Formula, Space group, Case, Functional, Remark, Total magnetization of the cell [μB], Maximum site-projected spin moment [μB]
trigonal S3SeSnTi, No. 156, "arsenic substitutional on selenium, on 1 of 4 sublattice sites", PBE0, doubtful, 0.002, 0.004
HfSi7C8, Pm, "neutral C vacancy (site 7 of 8), 32-atom cell", GGA-PBEsol, "doubtful: the moment doesn't fit the electron count, so bands are partly filled on this k-mesh", 0.618, 0.033